Simulation summary

We ran HSE06 on r²SCAN geometries on an In atom (neighbours O at 2.09, 2.13, 2.18 and 2.24 Å; H at 1.79 Å; nearest metal Ga at 2.99 Å; 1.79 Å from the defect) at an O vacancy holding two H (charge 0; as two H on metals; the missing O was bonded to 2 In, 1 Ga and 1 Zn; nearest metals In at 2.0 Å, Ga at 2.3 Å, Zn at 2.6 Å, In at 2.6 Å and Zn at 3.5 Å) in amorphous InGaZnO4 of low density (4.75 g/cm³) (remark: such values missed their lab check, which had only other elements; a learned potential made the glass; includes a lasting rearrangement of the glass) and found that its nuclear quadrupole interaction constant C_Q(¹¹⁵In) is -96 MHz and its η (EFG) is 0.89.